Simulation summary

Pd_6/1T-HfS₂ (monolayer) | r2SCAN+rVV10 (remark: this method missed its lab check; reactions weren't searched for, so a lower one may exist) | energy of a form that breaks surface bonds, relative to the lowest intact form -0.02 eV
Al₃Ni₂ (P3̄m1, No. 164), chromium diffusion via vacancies, substitutional on the Al site, paired with V_Al | r2SCAN | Bader charge of Cr (in the lowest state) 0.69 e | magnetic moment of Cr (in the lowest state) 3.33 μB | relaxation volume (in the lowest state) -2.1 Å³ | shortest Cr-Ni distance (in the lowest state) 2.44 Å | shortest Cr-Al distance (in the lowest state) 2.75 Å
a-SiO₂ with 4.1 surface OH sites per nm², those unreacted O-H bonds that were held in place (2 per cell) around the step O-H* + O-HfI3* → (O)2HfI2* + HI (earlier: HfI4 binds at O-H and loses I as HI), 1.5 nm² surface cell | finite-field PBEsol (remark: not checked against measurements; one small patch, and a learned potential made the glass; each bond is taken as a local mode) | summed infrared intensity of their stretches (before the step, field normal to the surface) 19 km/mol
4-atom niobium cluster on the (111) surface of iridium, most stable horizontal arrangement | r2SCAN+rVV10 | shortest Nb-Nb distance within the cluster 2.85 Å | shortest distance to a surface Ir atom 2.41 Å | net Bader charge on the cluster 3.21 e | net Hirshfeld spin moment on the cluster 1.3 μB | adhesion energy against the free cluster frozen in this shape (positive if bound) 19.04 eV
a-In-Ga-O (cation ratio In:Ga = 2:1), O atom (bonded to 2 In and 1 Ga; to 3 In without the defect; 2.40 Å from the defect) at interstitial H (charge -1; as H on metal; nearest metals In at 1.8 Å, In at 2.0 Å, Ga at 2.7 Å, In at 3.5 Å and In at 3.6 Å) | r2SCAN (remark: not checked against measurements; a learned potential made the glass; usually not the lowest form at this charge; includes a lasting rearrangement of the glass; without the cell's charged background, about 0.2 eV higher per unit of positive charge; with the core hole its sign may differ) | initial-state O 1s binding-energy shift (relative to its element's mean in the defect-free film) -0.27 eV | initial-state O 1s binding-energy shift (relative to the same atom without the defect) -0.15 eV
In_Si near the a-SiO₂/a-InGaZnO₄ interface (model 2), 0.3 Å from interface 1 in a-SiO₂, coordinated by 4 O | HISS (remark: one site in one model; the same calculation in HSE06 missed its lab check) | transition level above valence band of amorphous InGaZnO4 (0/-1) 1.22 eV
monoclinic ZrO2 (P21/c), La on Zr's site next to interstitial H, charge -2, atom: O with 2 Zr at 1.99 to 2.12 Å, 1 La at 2.29 Å and 1 O at 2.44 Å, 2.3 Å from the defect | r2SCAN | Bader charge of O (ground state) -1.28 e | change in the Bader charge of O (from the perfect crystal) 0.02 e
Al(CH₃)₃ on Al-terminated D0₂₃-ZrAl₃(110) | rev-vdW-DF2 (remark: some starts fell apart, so it may be short-lived) | shortest bond from adsorbate Al to surface Al 2.61 Å | shortest bond from adsorbate Al to surface Zr 2.99 Å | shortest bond from adsorbate C to surface Al 2.18 Å | longest Al-C bond length within the adsorbate 2.25 Å
V_O + F near the interface of a-HfO₂ on a-InGa₃Zn₂O₈, 0.2 Å into the a-HfO₂ from interface 1 | HSE06 (remark: one site in one model; includes a wider rearrangement of the stack; a lower structure may be missing; not checked against measurements) | binding energy (positive if bound) relative to interstitial F 4.0 Å into the amorphous HfO2 (Fermi level at the VBM of amorphous InGa3Zn2O8) 0.70 eV | binding energy (positive if bound) relative to interstitial F 4.0 Å into the amorphous HfO2 (Fermi level at mid-gap of amorphous InGa3Zn2O8) 0.70 eV
Nb diffusion along the coincident-site Ru(0001)/TiN(111) heterointerface (Ti-terminated TiN), surface cell ratio 16:13, misorientation 13.9°, ε1 = 0.3% and ε2 = 0.3% in TiN | PBEsol (remark: the same calculation in r2SCAN missed its lab check; an idealized interface) | energy of the substitutional Nb above the most stable state of Nb there 0.00 eV | energy of the pair of substitutional Nb and a vacancy on Ru sites above the most stable state of Nb there 1.71 eV
O_i point defect near the interface of a-Al₂O₃ on a-In₃GaZn₂O₈, interface 2, 7.3 Å into a-In₃GaZn₂O₈, bonds to 1 In + 1 O + 1 Zn (q = +2) and to 2 In + 2 Zn (q = -2) | r2SCAN (remark: one site in one model; the same calculation in HSE06 missed its lab check) | effective correlation energy U (charge 0) 0.52 eV | effective correlation energy U (charge -1) -0.14 eV
Ru(0001), with a quarter layer of O in hcp hollows (2×2), C atom (bonded to O and Co, and to 3 Ru of the surface; one of 3 alike) of intact adsorbed Co(CO)3(NO), coverage 0.99 per nm² | RPBE ΔSCF on r2SCAN+rVV10 geometries (remark: its lab check passed, but had no case like this) | core-level C 1s binding energy (from the Fermi level, calibrated to one measured line) 285.40 eV
ZrSiO4 (I41/amd), interstitial Mn, with the pure elements as reservoirs | r2SCAN with HSE06 band edges (remark: a lower state may be missing; not checked against measurements) | formation energy with Fermi level in mid gap 2.00 eV | most stable charge with Fermi level in mid gap 2 e
a-InGaZnO (In:Ga:Zn = 3:2:1), O atom (bonded to 3 In and 1 Zn at 2.02 to 2.21 Å), quenched sample no. 4, free of defects | LAK on r2SCAN geometries (remark: such values missed their lab check; a learned potential made the glass) | quadrupole coupling C_Q of ¹⁷O 1.53 MHz
Mo₅Si₃ (I4/mcm, No. 140), W₅Si₃-type, (110)[11̄1] shear, other stress components relaxed | r2SCAN (remark: not checked against measurements) | engineering shear strain at the peak stress 24.5 %
gas-phase protolysis WH2Cp2 + CH3CH2OH → WH(CH3CH2O)Cp2 + H2 | ωB97X-D3(BJ) | activation entropy at 298 K and 1 bar (from separated reactants, singlet path) -161.6 J/(mol K) | zero-point contribution to the activation enthalpy (from separated reactants, singlet path) -13.0 kJ/mol
amorphous-phase GeSe, reaction Ge-Se + HCl → Ge-Cl + H-Se of one molecule with one Ge-Se bond, at one 2.4 Å bond picked as typical, with the attacked Ge bonded to 2 Se and 2 Ge, and the leaving Se to 2 Ge at an angle of 96° to the bond, with the molecule beside it, before it reacts | r2SCAN+rVV10 (remark: a learned potential made the glass) | distance from the attacked Ge to the leaving Se 2.39 Å | distance from the attacked Ge to the molecule's Cl 4.60 Å | distance from the molecule's Cl to the transferred H 1.39 Å | distance from the leaving Se to the transferred H 3.44 Å
thermal ALD of W on W(110) from WH2Cp2, then O3, then H2, doses: 10 Pa for 2 s then 100 Pa for 10 s then 100 Pa for 10 s, with 5 s purges | a mean-field microkinetic model on RPBE//rev-vdW-DF2 (worse than guessing on published processes) (remark: this model missed its lab check; the precursor already loosens a ligand as it lands; the model has no sink for the precursor's carbon, so any that stays limits growth; saturation is unsure, as dense layers rebuild the surface; self-limited growth) | net W growth per cycle (400 °C) 1.4 atoms/nm²
a-InGaZnO (In:Ga:Zn = 1:4:1), Ga atom (bonded to 5 O at 1.85 to 1.98 Å), quenched sample no. 3, free of defects | r2SCAN with semicore states (remark: such values missed their lab check; a learned potential made the glass) | quadrupole coupling C_Q of ⁷¹Ga 19.6 MHz
adsorbed Si(CH₃)₂ splitting into adsorbed SiCH₃ and CH₃ on the η2-CuAl(001) slab (Al/Cu-terminated, axes b < c < a) | optB88-vdW//rev-vdW-DF2 (remark: not checked against measurements) | reaction energy (each species adsorbed separately) -0.32 eV
EtOH adsorbed on zinc-blende ZnS(110), with one H2S for each top Zn, a third of them split into SH and H, non-dissociative adsorption, θ = 0.82 nm⁻² | HSE06-D3//r2SCAN+rVV10 (remark: not checked against measurements) | adsorption energy (negative if bound) -0.56 eV
amorphous In-Ga-Zn oxide (In:Ga:Zn = 1:1:4), nearest metal to an H on metal at an O vacancy holding one H (charge -1; with two electrons trapped on metals) | HSE06 ΔSCF on r2SCAN geometries (remark: not checked against measurements; a learned potential made the glass; most sites may ionize in a larger cell; some sites include a lasting rearrangement of the glass; most sites are probably less stable than at charge +1) | scatter (1σ) of the core-level Ga 2p binding-energy shift (over 5 sites where that is Ga) 0.24 eV | scatter (1σ) of the core-level Zn 2p binding-energy shift (over 16 sites where that is Zn) 0.28 eV
a-Ga-Zn-O (cation ratio Ga:Zn = 1:5), O atom (bonded to 4 Zn; 2.78 Å from the defect) at an O vacancy holding two H (charge 0; as two H on metals; the missing O was bonded to 4 Zn; nearest metals Zn at 1.6 Å, Zn at 2.1 Å, Zn at 2.1 Å, Zn at 2.7 Å and Zn at 3.5 Å) | HSE06 on r2SCAN geometries (remark: such values missed their lab check; a learned potential made the glass; includes a lasting rearrangement of the glass) | quadrupole coupling C_Q of ¹⁷O -1.12 MHz
rhombohedral Bi₂Se₃, P_Se, 6c Wyckoff site, 3 Bi neighbors at an average of 2.85 Å, chemical potentials referenced to the elemental phases (Δμi = 0) | HSE06 (remark: not checked against measurements) | formation energy with Fermi level in mid gap 1.56 eV | most stable charge with Fermi level in mid gap -1 e | formation energy with Fermi level at valence band top (charge -1) 1.98 eV
uncovered (111) face of rhodium, band of the rock of CH3 bonded to Al and Rh (the lower in wavenumber of 2 such; one mode per cell) at the reacting site before the step Cl* + AlMe2* → AlMe2Cl (earlier: AlMe2Cl monomer dissociates at its bond to Cl), 1.0 nm² surface cell | PBEsol (remark: not checked against measurements) | infrared intensity (per cell, field normal to the surface) 1.5 km/mol
gas-phase dissociation CoCp(CO)(thf) → Co(CO)(thf) + Cp, thf: tetrahydrofuran | PBE0-D3(BJ)//ωB97X-D3(BJ) (remark: not checked against measurements; a ground state's spin is unsure) | bond dissociation energy at 0 K 3.01 eV
zb-ZnO:La with La on 8.33% of cation sites and compensating cation vacancies on 4.17%, 0 GPa, Zn₄₂La₄O₄₈ quasirandom supercell, single configuration | HSE06 on r2SCAN+rVV10 geometries (remark: this method missed its lab check) | calculated band gap (counting any defect levels) 2.78 eV
fluorinated monoclinic HfO2(-111), with 18.3 F per nm², reaction Hf(PMe3)* + 4 F* → Hf vacancy + HfF4(PMe3)(g) at a top Hf atom (originally bonded to 6 F; already out on the surface, 6.3 Å from its lattice site), in a rebuilt form of the surface, 1.31 nm² cell | RPBE//r2SCAN+rVV10 (remark: not checked against measurements; a state may be metastable; the surface has many rebuilt forms, and lower ones may exist; the surface is metastable, as it has a lower form) | desorption energy of the etch product 0.67 eV
uncovered (111) face of palladium, surface Pd atom (bonded to 9 Pd, and to 2 C of the adsorbate; 0.1 Å above the adsorbate-free surface's top heavy atom; one of 2 alike) beside intact adsorbed pyridine, 0.95 nm⁻² coverage | r2SCAN on r2SCAN+rVV10 geometries | Bader charge of Pd (ground state) 0.07 e | Bader charge of Pd (with the core hole, counting its charge) 0.24 e
N replacing O in amorphous HfO₂ between platinum (111) electrodes, in a-HfO₂, 8.9 Å from the outermost atomic plane of the electrode at interface 1, coordinated by 4 Hf, 9.9×10¹³ cm⁻² | HSE06 (remark: one site in one model; includes a wider rearrangement of the stack; includes a false magnetism of the electrode; far spins add noise; not checked against measurements) | formation energy at the electrode's Fermi level (against N2 molecules and O2 molecules) 4.66 eV
a-In-Ga-O (cation ratio In:Ga = 1:1), O atom (bonded to 1 In and 2 Ga; 2.77 Å from the defect) at interstitial H (charge -1; as H on metal; nearest metals Ga at 1.6 Å, In at 2.0 Å, Ga at 2.7 Å, In at 2.7 Å and Ga at 3.3 Å) | r2SCAN (remark: not checked against measurements; a learned potential made the glass; usually not the lowest form at this charge; without the cell's charged background, about 0.2 eV higher per unit of positive charge; with the core hole its sign may differ) | initial-state O 1s binding-energy shift (relative to its element's mean in the defect-free film) 0.13 eV | initial-state O 1s binding-energy shift (relative to the same atom without the defect) -0.03 eV
gas-phase dissociative electron attachment e⁻ + VCp(OH) → V(OH) + Cp⁻ | PBE0-D3(BJ)//ωB97X-D3(BJ) (remark: not checked against measurements) | thermochemical threshold energy at 0 K 2.75 eV